| Formula | Space group | Case | Method | Remark | Result | measured |
|---|---|---|---|---|---|---|
| SnBiSbTe4 | - | neutral bismuth on the antimony site (Bi(Sb)) in a sheet, 28-atom supercell | DFT-PBEsol | - | z_max − z_min of the atomic positions 11.13 angstrom; average outward movement of the atoms coordinating the defect site 0.059 angstrom; largest displacement magnitude among host-lattice atoms 0.093 angstrom | - |
| h-GaTe | - | two-dimensional crystal, thickness of 3 layers | PBEsol+D3(BJ) | - | ionization potential 4.74 eV | GaTe (C2/m): ionisation energy = 4.95 eV |
| Y2Ru3Ni | No. 166 | neutral vacant nickel site (Va(Ni)), 24-atom supercell | DFT-PBE | - | density of states within about 0.4 eV of the Fermi energy 0.861 states/eV per atom | - |
| Ge2SbAsTe5 | No. 156 | - | rev-vdW-DF2 | - | lattice parameter a 4.212 angstrom; unit-cell edge length c 16.89 angstrom | - |
| GeSi3 | Pmc21 | (010) surface, 13.4 Å film, hydrogen-capped | DFT-PBEsol | - | surface energy referenced to the bulk and molecular H2 0.234 J/m^2 | - |
| L10 CoNi | P4/mmm | (110) surface, 5.1 Å film | DFT (LDA) | doubtful: it includes the strain energy of another functional's geometry | surface energy γ 3.13 J/m^2 | - |
| Sc2CO | No. 166 | (10-10) surface plane, film 5.6 angstroms in thickness | DFT (LDA) | - | vacuum work function 3.92 eV | - |
| SnGe2SiO8 | No. 2 | - | DFT-PBE | doubtful: it includes the strain energy of another functional's geometry | mixing enthalpy with respect to C2/m Ge3SiO8 and C2/m Sn3SiO8 25.64 meV/atom | - |